Formula; Case; Functional; Remark; Gibbs free energy of the third intermediate (adduct) relative to the separated reactants at 25 °C [kJ/mol]; Gibbs free energy change from the separated reactants to the fourth intermediate (an adduct) at 25 °C [kJ/mol]; ΔG of TS5 (Si–O cleavage) vs. separated reactants at 25 °C [kJ/mol]; Relative Gibbs energy of intermediate 5 (adduct, 25 °C, separated reactants = 0) [kJ/mol]; Gibbs energy of the sixth transition state relative to the separated reactants (Si-O forms, 25 °C) [kJ/mol]; ΔG(INT6) vs. separated reactants (adduct, 25 °C) [kJ/mol]
water attack facilitated by H3PO4(aq) on the SiN_x model cluster Si(NH2)F2-NHSiH3 with rupture of the Si–N bond; 3 further explicit waters, etchant at 1 mol/L, associative path; r²SCAN-D4/SMD//B3LYP-D4; this method missed its lab check; -56.4; -62.9; -4.6; -38.6; -4.1; -55.0